compound & space group & case & functional & result \\
\hline
Co2Pt & Pnma & - & r2SCAN+rVV10 & density of electronic states g(E) within roughly 0.4 eV on either side of the Fermi level 0.815 states/eV per atom; spin polarization near the Fermi level -70.76 %; maximum local spin moment 2.117 μ_B \\
CoPd$_5$HfGe$_4$ & Amm2, no. 38 & - & HISS & density of electronic states g(E) within roughly 0.4 eV on either side of the Fermi level 0.279 states/eV per atom \\
TaPt2Pd & Pmmn & Hf substituting for Ta, 1 in 8 & PBEsol & density of electronic states g(E) within roughly 0.4 eV on either side of the Fermi level 0.466 states/eV per atom \\
CuAl2-type Ta$_2$Ni & - & $\mathrm{Ag_{Ni}}$, 1 out of 8 & PBEsol & density of electronic states g(E) within roughly 0.4 eV on either side of the Fermi level 0.908 states/eV per atom \\
Ba$_2$Al$_3$ & P$\bar{1}$, no. 2 & $\mathrm{Vac_{Al}}$[0] (site 2 of 2), 30-site supercell & HSE06 & density of electronic states g(E) within roughly 0.4 eV on either side of the Fermi level 0.486 states/eV per atom \\
Ba$_2$YZrO$_6$ & C2/m, no. 12 & - & r²SCAN & density of electronic states g(E) within roughly 0.4 eV on either side of the Fermi level 0.926 states/eV per atom \\
HfZr$_{12}$Zn$_3$ & P4/mmm, no. 123 & - & r2SCAN+rVV10 & density of electronic states g(E) within roughly 0.4 eV on either side of the Fermi level 0.962 states/eV per atom \\
HfNb$_2$IrO$_8$ & Cmmm, no. 65 & $\mathrm{O_{i}}$[0], 24-site supercell & BLYP & density of electronic states g(E) within roughly 0.4 eV on either side of the Fermi level 0.092 states/eV per atom \\